{"compound": "Zr2N2Se", "space_group": "P-3m1", "method": "r2SCAN+rVV10", "density [g/cm³]": 6.31, "energy above competing phases [meV/atom]": 13, "cohesive energy [eV/atom]": 6.78}
{"compound": "orthorhombic FeMgSiO4", "space_group": "Imm2", "method": "DFT (PBEsol)", "density [g/cm³]": 4.26}
{"compound": "trigonal GaTl3Cl5", "space_group": "P-3", "method": "DFT (PBE)", "density [g/cm³]": 4.64, "energy above competing phases [meV/atom]": 15, "cohesive energy [eV/atom]": 2.82}
{"compound": "cubic NiCo7", "space_group": "Im-3m", "method": "DFT (r2SCAN)", "density [g/cm³]": 8.94, "energy above competing phases [meV/atom]": 19, "cohesive energy [eV/atom]": 4.71, "states at Fermi level [per eV per atom]": 0.83}
{"compound": "hexagonal Mg3YN3", "space_group": "P63/mmc", "method": "DFT (r2SCAN)", "density [g/cm³]": 3.68, "cohesive energy [eV/atom]": 4.54}
{"compound": "MgNiRh2B", "space_group": "P2/m", "method": "DFT (r2SCAN)", "density [g/cm³]": 8.18, "energy above competing phases [meV/atom]": 38, "cohesive energy [eV/atom]": 5.13, "states at Fermi level [per eV per atom]": 0.42}
{"compound": "BaYb2NiO5", "space_group": "Immm", "method": "r2SCAN+U", "density [g/cm³]": 8.66, "energy above competing phases [meV/atom]": 21}
{"compound": "monoclinic ScCm3O6", "space_group": "P21/c", "method": "DFT (r2SCAN)", "density [g/cm³]": 10.27, "energy above competing phases [meV/atom]": 68, "cohesive energy [eV/atom]": 6.78}
{"compound": "β-Hg3K2Ge2S8", "method": "r2SCAN+rVV10", "density [g/cm³]": 4.68, "energy above competing phases [meV/atom]": -16, "cohesive energy [eV/atom]": 3.11, "lab value": "Hg3K2Ge2S8 (α, orthorhombic, Aea2): density 4.674 g/cm³ (X-ray density)"}
{"compound": "tetragonal Fe3MnSe4", "space_group": "I-42m", "method": "r2SCAN+rVV10", "density [g/cm³]": 4.93, "cohesive energy [eV/atom]": 4.04}
{"compound": "trigonal CdC2N2", "space_group": "P-3m1", "method": "DFT (r2SCAN)", "density [g/cm³]": 3.04, "energy above competing phases [meV/atom]": 689, "cohesive energy [eV/atom]": 4.50, "lab value": "CdC2N2 (Pn-3m): density 2.23 g/cm³"}
{"compound": "rock salt tantalum monocarbide", "method": "r2SCAN+rVV10", "density [g/cm³]": 14.50, "energy above competing phases [meV/atom]": -39, "cohesive energy [eV/atom]": 8.75, "states at Fermi level [per eV per atom]": 0.30, "lab value": "density 14.48 g/cm³ (theoretical density), cohesive energy 1635 kJ/mol (B1)"}
{"compound": "rhombohedral Mg2H13B3", "space_group": "R32", "method": "DFT (r2SCAN)", "density [g/cm³]": 0.57, "energy above competing phases [meV/atom]": 14, "cohesive energy [eV/atom]": 3.15}
{"compound": "Co2VO5", "space_group": "Cc", "method": "DFT (r2SCAN)", "density [g/cm³]": 5.48, "energy above competing phases [meV/atom]": 70, "cohesive energy [eV/atom]": 5.33}
{"compound": "monoclinic CuCsO2", "space_group": "C2/c", "method": "r2SCAN+U", "density [g/cm³]": 4.32}
{"compound": "wüstite (ferrous oxide)", "system": "non-spin-polarized", "method": "r2SCAN+U", "density [g/cm³]": 6.87, "lab value": "FeO (wuestite, Fm-3m): density 6 g/cm³"}
{"compound": "monoclinic rubidium chromate", "space_group": "C2/m", "method": "DFT (r2SCAN)", "density [g/cm³]": 3.64, "energy above competing phases [meV/atom]": 19, "cohesive energy [eV/atom]": 4.46, "lab value": "Rb2CrO4 (orthorhombic, Pnma): density 3.518 g/cm³"}
{"compound": "rhombohedral Ta4CN3", "space_group": "R3m", "method": "DFT (r2SCAN)", "density [g/cm³]": 14.89, "energy above competing phases [meV/atom]": 48, "cohesive energy [eV/atom]": 7.87, "states at Fermi level [per eV per atom]": 0.09}
{"compound": "monoclinic Zr2Na5F13", "space_group": "C2/m", "method": "DFT (r2SCAN)", "density [g/cm³]": 3.42, "energy above competing phases [meV/atom]": -13, "cohesive energy [eV/atom]": 5.00}
{"compound": "Au2PbP2", "space_group": "Cmcm", "method": "DFT (r2SCAN)", "density [g/cm³]": 10.41, "energy above competing phases [meV/atom]": -37, "cohesive energy [eV/atom]": 3.47, "states at Fermi level [per eV per atom]": 0.34}
{"compound": "cubic Ni3BaP3", "space_group": "Pm-3n", "method": "DFT (r2SCAN)", "density [g/cm³]": 5.56, "energy above competing phases [meV/atom]": 76, "cohesive energy [eV/atom]": 4.46, "states at Fermi level [per eV per atom]": 0.68}
{"compound": "Cu2Al2Si", "space_group": "P-3m1", "method": "DFT (r2SCAN)", "density [g/cm³]": 4.81, "cohesive energy [eV/atom]": 3.91, "states at Fermi level [per eV per atom]": 0.297}
{"compound": "monoclinic sodium orthotantalate", "space_group": "P2/c", "method": "DFT (r2SCAN)", "density [g/cm³]": 5.42, "energy above competing phases [meV/atom]": -95, "cohesive energy [eV/atom]": 5.33}
{"compound": "NaGd3N2F4", "space_group": "P-3m1", "method": "DFT (PBE)", "density [g/cm³]": 6.79, "energy above competing phases [meV/atom]": 158, "cohesive energy [eV/atom]": 5.38}
{"compound": "monoclinic disodium tungstate", "space_group": "C2/c", "method": "DFT (PBE)", "density [g/cm³]": 5.31, "energy above competing phases [meV/atom]": 80, "cohesive energy [eV/atom]": 5.39}
{"compound": "Ra2TiTcO6", "space_group": "Amm2", "method": "r2SCAN+rVV10", "density [g/cm³]": 8.55, "energy above competing phases [meV/atom]": 14, "cohesive energy [eV/atom]": 6.08}
{"compound": "tetragonal MnLi4O4F", "space_group": "I-4", "method": "r2SCAN+rVV10", "density [g/cm³]": 2.72, "energy above competing phases [meV/atom]": 39, "cohesive energy [eV/atom]": 4.52}
{"compound": "rhombohedral HgK4As2", "space_group": "R-3m", "method": "r2SCAN+rVV10", "density [g/cm³]": 3.23, "energy above competing phases [meV/atom]": -67, "cohesive energy [eV/atom]": 2.06}
{"compound": "Li2HfTaO4", "space_group": "I-4m2", "method": "DFT (r2SCAN)", "density [g/cm³]": 9.46, "energy above competing phases [meV/atom]": 300, "cohesive energy [eV/atom]": 6.15, "states at Fermi level [per eV per atom]": 0.18}
{"compound": "cubic rubidium hexafluoromanganate(IV)", "method": "r2SCAN+U", "density [g/cm³]": 3.72, "lab value": "density 3.73 g/cm³ (cubic, K2PtCl6 type, X-ray density)"}
{"compound": "monoclinic BaSbO5H3", "space_group": "C2/m", "method": "r2SCAN+rVV10", "density [g/cm³]": 5.19, "energy above competing phases [meV/atom]": 27, "cohesive energy [eV/atom]": 4.39}
{"compound": "NaAuCl2", "space_group": "C2/m", "method": "r2SCAN+rVV10", "density [g/cm³]": 4.83, "cohesive energy [eV/atom]": 3.07}